## In3AlSb2Te6 [C2/m]
GAM results
remark: doubtful: it relaxed to a cell whose proportions differ from the given one's by over 8%
energy of mixing from InSbTe2 and InAlTe2 in the R-3m structure: 5.961 meV/atom